Simulation summary

When RbC (Immm, No. 71) is calculated with LDA (remark: doubtful: it includes the strain energy of another functional's geometry), the formation energy per atom is 0.38 eV atom⁻¹.
When RhLi$_{2}$Ga (P4/mmm, No. 123) is calculated with AM05, the theoretical energy gap is 0.00 eV.